Task: estimate the r2SCAN meta-GGA result for a (010) slab of CsGeB3O7 (Pna2_1).
Answer: surface energy σ 0.47 J m-2

Task: estimate the r2SCAN meta-GGA result for a (101) slab of AgCuAl2Se4 (I-4).
Answer: surface energy σ 0.41 J m-2

Task: estimate the r2SCAN meta-GGA result for a (100) slab of normal spinel magnesium aluminate (same orientation, cut at a different position) (remark: may be polar).
Answer: surface energy σ 2.47 J m-2
In the lab, MgAl2O4 (spinel, Fd-3m) shows a mean surface energy of 1.8 J/m² (surface enthalpy, derived indirectly, oxide melt solution calorimetry).

Q: What does r2SCAN+rVV10 give for the (001) surface of MoPt2 (Immm)?
A: The surface energy σ is 2.93 J m-2.

Q: What does r2SCAN meta-GGA give for a (2-11) slab of Sc2Zr5O13 (P1)?
A: The surface energy σ is 1.08 J m-2.

Q: What does r2SCAN meta-GGA give for a (20-21) slab of AlTi4N3 (P6_3/mmc)?
A: The surface energy σ is 2.36 J m-2.

Q: What does r2SCAN meta-GGA give for a (100) slab of zircon-type scandium arsenate?
A: The surface energy σ is 0.69 J m-2.

Q: What does r2SCAN meta-GGA give for a (111) slab of LiTi3O6 (C2/c)?
A: The surface energy σ is 0.78 J m-2.

Q: What does r2SCAN meta-GGA give for the (101) surface of Pb2ZrTiO6 (P4mm)?
A: The surface energy σ is 0.99 J m-2.

Q: What does r2SCAN meta-GGA give for a (321) slab of Ti6InBi (Pm-3)?
A: The surface energy σ is 1.67 J m-2.

Task: estimate the r2SCAN+rVV10 result for a (101) slab of AgIn2AsTe2 (Cc).
Answer: surface energy σ 0.45 J m-2

Q: What does r2SCAN meta-GGA give for the (221) surface of MoCr3 (Cmcm)?
A: The surface energy σ is 2.71 J m-2.